Calculations on RbTl3(IO3)6 in P-1 with DFT-r2SCAN yield a total magnetic moment per atom of 0.0 Bohr magnetons per atom.